DFT results

Calculations on the reaction MoCp2* → Mo(cyclo[CCHCHCHCH])(Cp)* + H* on Mo/Si-terminated tetragonal MoSi2(110) with rev-vdW-DF2 (remark: this method missed its lab check) yield a forward barrier Ea,fwd, referenced to the adsorbed reactant of 0.38 eV. Calculations on the elementary step *SiBrI → *SiBr + *I on the Si/Ti-terminated (131) facet of TiSi2 (C54 structure, a < b < c) with rev-vdW-DF2 (remark: this method missed its lab check; a bond is so stretched that an adsorbate may be little more than its pieces; the saddle has no imaginary mode on a rigid slab; further bonds break past the saddle; the top lies below the separated reactants or products) yield a forward barrier Ea,fwd, referenced to the adsorbed reactant of 0.04 eV. Calculations on the reaction hfac* → CF3CCHC(CF3)O* + O* on Al/Cu-terminated θ-CuAl2(101) (hfac: hexafluoroacetylacetonate) with optB88-vdW//rev-vdW-DF2 (remark: the same calculation in rev-vdW-DF2 missed its lab check; the surface itself rearranges; further bonds break past the saddle) yield a forward barrier Ea,fwd, referenced to the adsorbed reactant of 0.36 eV. With optB88-vdW//rev-vdW-DF2, we obtain for BH* → B* + H* on Ir(100) (remark: the same calculation in rev-vdW-DF2 missed its lab check; the saddle is mainly another motion than the bond's breaking) a forward barrier Ea,fwd, referenced to the adsorbed reactant of 0.26 eV. With r2SCAN+rVV10//rev-vdW-DF2, we obtain for the surface step Al(CH3)2Cl(ads) → Al(CH3)Cl(ads) + CH3(ads) on Al/Ni-terminated NiAl(110) with a preadsorbed acac coverage of 2.4 nm⁻² (1.64 nm² cell, acac: acetylacetonate) (remark: the same calculation in rev-vdW-DF2 missed its lab check on clean surfaces' barriers; the saddle has no imaginary mode on a rigid slab) a forward barrier Ea,fwd, referenced to the adsorbed reactant of 0.52 eV and a TS energy vs. gas-phase reactant of -0.72 eV. With RPBE//rev-vdW-DF2, we obtain for the reaction Zr(N(CH3)2)(Cp)* → Zr(Cp)* + N(CH3)2* on Al-terminated D023-ZrAl3(110) (remark: the barrier may be too low, as DFT didn't follow the whole path) a forward barrier Ea,fwd, referenced to the adsorbed reactant of 0.81 eV. Calculations on Rh(CH2CHCH2)(CO)2* dissociation to Rh(CH2CHCH)(CO)2* and H* on the Al/Rh-terminated RhAl(110) surface with 15.8 preadsorbed Rh atoms per nm² (supercell area of 1.01 nm²) with optB88-vdW//rev-vdW-DF2 (remark: the same calculation in rev-vdW-DF2 missed its lab check on clean surfaces' barriers; it may split as it lands) yield a forward barrier Ea,fwd, referenced to the adsorbed reactant of 0.34 eV. With rev-vdW-DF2, we obtain for the reaction Pt(CH3)3(Cp)* → Pt(CH3)2(Cp)* + CH3* on Si-terminated PtSi(011) (axes b < a < c) precovered with 15.8 Si per nm² (supercell area of 1.58 nm²) (remark: this method missed its lab check on clean surfaces' barriers; the surface itself rearranges; the search may have missed a lower arrangement of the layer) a forward barrier Ea,fwd, referenced to the adsorbed reactant of 0.81 eV and a TS energy vs. gas-phase reactant of 0.18 eV. With r2SCAN+rVV10//rev-vdW-DF2, we obtain for the dissociation of MoCl5* into MoCl4* and Cl* on the Si-terminated Mo3Si(110) surface precovered with 8.9 Si atoms/nm² (supercell area of 1.35 nm²) (remark: the same calculation in rev-vdW-DF2 missed its lab check on clean surfaces' barriers; it may split as it lands; further bonds break past the saddle) a forward barrier Ea,fwd, referenced to the adsorbed reactant of 0.50 eV. Calculations on the loss of one O atom from adsorbed MoO2I2 to the Mo(110) surface, leaving MoOI2* and O*, at a C2H5 precoverage of 3.6 per nm² (supercell area of 1.12 nm²) with rev-vdW-DF2 (remark: this method missed its lab check on clean surfaces' barriers; the layer rearranges into a higher form than its reference, and a lower one may exist) yield a forward barrier Ea,fwd, referenced to the adsorbed reactant of 0.62 eV, a TS energy vs. gas-phase reactant of -4.49 eV and an ETS(covered) − ETS(clean), both relative to the gas phase of 1.37 eV. Calculations on AlHI(ads) → AlH(ads) + I(ads) on Al/Cu-terminated η2-CuAl(001) in the b < c < a axis setting with optB88-vdW//rev-vdW-DF2 (remark: the same calculation in rev-vdW-DF2 missed its lab check) yield a forward barrier Ea,fwd, referenced to the adsorbed reactant of 0.25 eV. With RPBE//rev-vdW-DF2, we obtain for the reaction Ti(N(CH3)2)2(NH3)(Cp)* → Ti(HN(CH3)2)(N(CH3)2)(NH2)(Cp)* on N/Ti-terminated TiN(100) (remark: only an estimate, as no saddle converged; further bonds break past the saddle) a forward barrier Ea,fwd, referenced to the adsorbed reactant of 1.36 eV. With r2SCAN+rVV10//rev-vdW-DF2, we obtain for breakdown of Si(CH3)3 already adsorbed on platinum (111) into Si(CH3)2* and CH3* (remark: the same calculation in rev-vdW-DF2 missed its lab check) a forward barrier Ea,fwd, referenced to the adsorbed reactant of 0.34 eV. With optB88-vdW//rev-vdW-DF2, we obtain for the reaction Sc(N(CH3)2)3* → Sc(N(CH3)2)2* + N(CH3)2* on Al/Sc-terminated Al3Sc(111) precovered with 3.4 N(CH3)2 per nm² (2.03 nm² cell) (remark: the same calculation in rev-vdW-DF2 missed its lab check on clean surfaces' barriers; the layer rearranges into a higher form than its reference, and a lower one may exist; an adsorbed state may be short-lived) a forward barrier Ea,fwd, referenced to the adsorbed reactant of 1.04 eV. With optB88-vdW//rev-vdW-DF2, we obtain for AlF2(ads) → AlF(ads) + F(ads) on the Rh(100) surface (remark: the same calculation in rev-vdW-DF2 missed its lab check) a forward barrier Ea,fwd, referenced to the adsorbed reactant of 0.86 eV. Calculations on the decomposition of surface-bound CO to surface-bound carbon and oxygen atoms on aluminum/ruthenium-terminated RuAl(110) with RPBE//rev-vdW-DF2 yield a forward barrier Ea,fwd, referenced to the adsorbed reactant of 2.13 eV and a TS energy vs. gas-phase reactant of 0.23 eV.